O vacancy with added H near the amorphous Al₂O₃/amorphous InGaZn₄O₇ interface, 0.2 Å into the amorphous InGaZn4O7 from interface 2 by TASK (remark: one site in one model; shallow levels aren't counted; the passivant doesn't stay bonded at the defect; includes a wider rearrangement of the stack) -> stable charge with the Fermi level at the VBM of amorphous InGaZn4O7 3 e, stable charge with the Fermi level at the CBM of amorphous InGaZn4O7 1 e